crystal  space group  system  functional  remark  result
alpha-alumina  R3̄c, rhombohedral  Zr_Al-Ca_Al pair, charge -1, spin 1/2, about C3 symmetry, nucleus: Zr with 6 O at 2.07 to 2.14 Å, part of the defect and with the most spin  HSE06  hardly checked against measurements for such a metal; much of the isotropic part may be the PAW potential's error; the isotropic part is numerically unsure by about 3 MHz; the orbital term is left out, and may be large; the isotropic part lacks core polarization  ⁹¹Zr hyperfine interaction tensor eigenvalue closest to zero 27.5 MHz; ⁹¹Zr hyperfine interaction tensor eigenvalue of second-largest magnitude 89.0 MHz; largest-magnitude principal value of the ⁹¹Zr hyperfine tensor 89.0 MHz
clean SnO₂(110) (rutile)  -  reaction Sn(OiPr)3* + iPrOH(g) → Sn(OiPr)4* + H* (on O) at a top Sn atom (originally bonded to 5 O), 1.29 nm² slab cell  RPBE//r2SCAN+rVV10  not checked against measurements; a state may be metastable; sensitive to the slab's thickness  ΔE_uptake of the ligand 0.73 eV
reaction C2H2* → 2 CH* on Si-terminated ZrSi2(021) (axes c < a < b)  -  -  harmonic transition-state theory on rev-vdW-DF2  this method missed its lab check on barriers  log10 of the forward rate coefficient in s⁻¹ at 200 °C 1.5; log10 of the forward rate coefficient in s⁻¹ at 300 °C 3.6; log10 of the forward rate coefficient in s⁻¹ at 400 °C 5.1; log10(k_rev/s⁻¹) at 300 °C, per site at unit coverages -2.6; log10 of the reactive uptake coefficient per gas-surface collision at T = 300 °C 0.0
amorphous In-Zn oxide (In:Zn = 1:2)  -  O atom (bonded to 1 In and 3 Zn; 2.96 Å from the defect) at an O vacancy (charge 0; the missing O was bonded to 2 In and 2 Zn; nearest metals In at 1.8 Å, Zn at 1.8 Å, Zn at 2.5 Å, In at 2.7 Å and Zn at 3.1 Å)  LAK on r2SCAN geometries  such values missed their lab check; a learned potential made the glass  ¹⁷O quadrupole coupling C_Q (eQV_zz/h) -3.31 MHz
indium gallium oxide (amorphous, 1 In per 5 Ga)  -  Ga atom (with a share of the trapped electrons; neighbours O at 1.91, 1.99 and 2.03 Å; H at 1.72 Å; nearest metal In at 2.75 Å; 1.72 Å from the defect) at an O vacancy holding one H (charge -1; as H on metal; the missing O was bonded to 1 In and 2 Ga; nearest metals In at 1.9 Å, Ga at 2.0 Å, Ga at 2.8 Å, Ga at 3.5 Å and Ga at 3.6 Å)  r2SCAN  a learned potential made the glass; it may ionize in a larger cell; metals trap two of the electrons, and in HSE06 such forms are almost never as stable as charge +1  sphere-projected s population difference for the same atom (defective minus defect-free) 0.12
reaction Ir(CH2CHCHCH2)(Cp)* → Ir(CH2CHCHCH2)* + (Cp)* on Ir(211) precovered with 7.7 NH per nm²  -  slab cell with a surface area of 1.82 nm²  rev-vdW-DF2  this method missed its lab check on clean surfaces' barriers  transition-state energy relative to the adsorbed reactant 1.16 eV
gaseous Y(NH2)(NEtMe)2  -  name: amidobis(ethylmethylamido)yttrium  binary-encounter-Bethe (BEB) theory on G0W0 levels//ωB97X-D3(BJ)  not checked against measurements  total electron-impact ionization cross section at 8 eV 0.133 Å²; total electron-impact ionization cross section at 10 eV 1.25 Å²; total electron-impact ionization cross section at 12 eV 2.82 Å²; total electron-impact ionization cross section at 15 eV 6.28 Å²; total electron-impact ionization cross section at 20 eV 13.3 Å²; total electron-impact ionization cross section at 30 eV 22.9 Å²
bilayer of a-Al₂O₃ on top of a-In₃GaZn₂O₈  -  O atom (bonded to 3 Al at 1.77 to 1.84 Å; 4.7 Å into the amorphous Al2O3 from the interface) in a stack  HSE06 ΔSCF  atoms' shifts narrowly missed their lab check; one small model of the interface  ΔEB(O 1s) referenced to the average line position inside the a-Al₂O₃ layer 0.47 eV
indium gallium oxide (amorphous, 1 In per 2 Ga)  -  Ga atom (neighbours O at 1.81, 1.88 and 2.11 Å; H at 1.63 Å; nearest metal Ga at 2.63 Å; 1.62 Å from the defect) at an O vacancy holding one H (charge 0; as H on metal; the missing O was bonded to 3 Ga; nearest metals Ga at 1.6 Å, Ga at 1.9 Å, Ga at 2.3 Å, In at 3.3 Å and In at 3.7 Å)  HSE06 on r2SCAN geometries  a learned potential made the glass; it may ionize in a larger cell; this form is never the stable one in HSE06  atomic s spin population ρs in the PAW sphere 0.015 electrons; p-orbital spin population in the atom's PAW sphere 0.041 electrons; local d spin magnetization in the PAW sphere 0.017 electrons
MgZnO2  Pmc21  N on O's site, an ordered alloy, on the 2a site with 2 Mg + 2 Zn neighbours at a mean 1.98 Å  DD-RSH-CAM  this method missed its lab check on levels  ZPL for capture of a valence-band hole (initial charge state -1) 3.88 eV; Franck–Condon shift for hole capture at charge -1 0.93 eV; mean energy of the phonons coupled to hole capture by a centre of charge -1 62 meV; lower bound on the HR factor for hole capture at charge -1 14.9; classical NMP hole-capture barrier (initial charge state -1) 2.36 eV; PL peak position for radiative hole capture by the -1 charge state 2.95 eV
ZnTe  F-43m  vacancy of Te, net spin 0 μB at charge +2 and 1 μB at charge +1  r2SCAN  one charge is never the lowest (negative U); such values missed their lab check  structural relaxation energy of the q = +2 state from the atomic positions of the q = +1 state 0.91 eV; structural relaxation energy of the q = +1 state from the atomic positions of the q = +2 state 0.55 eV
•Si≡Si3 defect near the Al₂O₃/Si(001) interface  -  0.5 Å into the Si from interface 2, the lower (001) face of Si against Al2O3, total charge 0, reaction: Si-H + H′2 → Si-H′ + HH′  r2SCAN + harmonic transition-state theory  one path at one site in one model; only H's modes are counted; no tunnelling; the same calculation in HSE06 missed its lab check  deuterium kinetic isotope effect (kH/kD) on the forward rate constant at 125 °C 2.7; deuterium kinetic isotope effect (kH/kD) on the forward rate constant at 400 °C 2.3; reverse-rate isotope ratio, H over D, at T = 125 °C 2.8; reverse-rate isotope ratio, H over D, at T = 400 °C 2.3
InAs (F-43m) with 6.25% of the As atoms replaced by Cl (1.1×10²¹ cm⁻³)  -  periodic array of neutral dopants, at the undoped r2SCAN+rVV10 lattice, site symmetry mm2, no spin-orbit coupling  r2SCAN  not checked against measurements; the host is distorted throughout the cell; the conduction band edge is ill-defined  shift of the lowest split CBM level upon doping -1.943 eV; spectral weight of the lowest CBM-derived level 7 %; energy shift on doping of the second-lowest component of the split conduction band minimum -0.749 eV; Bloch spectral weight of the next-to-lowest level of the split CB edge 23 %; energy change from undoped to doped crystal for the third-lowest sublevel of the conduction band minimum -0.118 eV; SW of the third-lowest conduction-band-edge sublevel 8 %
hexagonal TiRuP  P6̄2m, hexagonal  -  PBEsol  not checked against measurements; the lattice has imaginary phonons at 295 K in one or more functionals  spin-summed Fermi surface area 21.9 Å⁻²; Fermi velocity averaged over the Fermi surface 2.17 ×10⁵ m/s; density of states at the Fermi level 1.03 states/(eV atom)
rhombohedral lanthanum aluminate  R3̄c, rhombohedral  sulfur hopping between interstitial positions, path: the lowest for long-range travel along one line, charge +2  r2SCAN  rough, as the host's stress is far from linear; a rival form or path lies close; an unconfirmed saddle; not checked against measurements  Em(ΔV/V0 = -1.5%, hydrostatic strain) 1.883 eV; Em(ΔV/V0 = +1.5%, hydrostatic strain) 1.722 eV; hopping barrier for (001) biaxial strain of +2% 1.488 eV
amorphous In-Ga-Zn-O (In:Ga:Zn = 2:1:3)  -  Ga atom (bonded to 4 O; 3.05 Å from the defect) at interstitial H (charge +1; as a hydroxyl; nearest metals In at 2.7 Å, In at 2.8 Å, Zn at 2.8 Å, Zn at 2.8 Å and Ga at 3.1 Å)  LAK on r2SCAN geometries  such values missed their lab check; a learned potential made the glass; includes a lasting rearrangement of the glass; the sign means little, as η is near 1  ⁷¹Ga C_Q 12.8 MHz
reaction Al(dmap)(CH3)2* → Al(CH3)2* + dmap* on Al/Ni-terminated NiAl(110) precovered with 2.4 dmap per nm²  -  1.64 nm² cell, dmap: 1-dimethylamino-2-propoxide  harmonic transition-state theory on RPBE//rev-vdW-DF2  the layer has a lower arrangement that the search missed; the layer rearranges into a higher form than its reference, and a lower one may exist; may be too fast, as any rise to the separated fragments isn't counted  log10 of the reactive sticking probability at 300 °C, assuming no blocking by the layer -34.7
Al(C2H5)2(dmap) adsorbed on Al/Cu-terminated θ-CuAl2(101)  -  dmap: 1-dimethylamino-2-propoxide  rev-vdW-DF2  -  ΔE_ZPE,ads 0 eV; net Bader charge of the adsorbate -0.40 e; work function change upon adsorption at one adsorbate per 1.88 nm² -0.69 eV; highest harmonic vibrational frequency of the adsorbate 3040 1/cm
wet-chemical oxidation of silicon by an aqueous HCl/H₂O₂ mixture as modeled at the Si-Si bond of the SiH₂(OH)-SiH₃ cluster  -  3 extra waters included explicitly, relative to the preassociated etchant at 1 M, multistep oxidation path  ωB97M-V/C-PCM//B3LYP-D4  this method missed its lab check; in ωB97M-V/SMD it lies below a neighboring minimum, so is no barrier from that side  ΔG‡(TS2, H transfer) measured from the separated reactants at 25 °C 31.3 kJ/mol
(101̄0) 180° domain wall in wurtzite CuBr  -  (10-10) inversion domain boundary, IDB* structure, εxx = εyy = -3% with z ∥ c  r2SCAN  not checked against measurements; the functionals may have ended in unlike forms of the wall; a lower form on the path isn't counted  EDW -47.1 mJ/m²
Co substituting for Al at the coincidence interface of RuAl(110) with N-terminated TiN(111)  -  one solute atom per 1.64 nm², with TiN strained 1.7% and -1.2% to fit a 13:21 surface-cell match at 11.3° rotation  RPBE  the same calculation in r2SCAN missed its lab check; an idealized interface, with no sites tried inside the TiN  Rice-Wang change in work of separation per solute atom, solute on the RuAl fracture surface (negative if embrittling) 0.12 eV
amorphous In-Ga-Zn oxide (In:Ga:Zn = 2:3:1)  -  O atom (bonded to 2 Ga and 1 Zn; 3.45 Å from the defect) at interstitial H (charge +1; as a hydroxyl; nearest metals Ga at 2.6 Å, In at 2.7 Å, In at 2.7 Å, Zn at 3.2 Å and Ga at 3.2 Å)  HSE06 on r2SCAN geometries  such values missed their lab check; a learned potential made the glass; includes a lasting rearrangement of the glass  ¹⁷O quadrupole coupling C_Q (eQV_zz/h) 5.95 MHz
bare Pt(111)  -  ordered monolayer of the alkyne C8H6 (R-C≡CH → RCC* + ½ H2, R = phenyl), 3.75 molecules per nm², 1 per cell  optB88-vdW on rev-vdW-DF2 geometries  this kind of calculation missed its lab check; such changes were mostly too negative; noisy by about 0.05 eV  WF shift vs. uncoated substrate -2.40 eV
SiHI₂ on Me-amd-precovered Ni/Si-terminated NiSi(111) (1.9 Me-amd/nm²)  -  1.54 nm² cell, Me-amd: N,N'-dimethylacetamidinate  rev-vdW-DF2  the layer rearranges into a higher form than its reference, and a lower one may exist; the search may have missed a lower arrangement of the layer  net Bader charge of the adsorbate -0.46 e; work function change upon adsorption, ΔΦ 0.08 eV; highest harmonic vibrational frequency of the adsorbate 2073 1/cm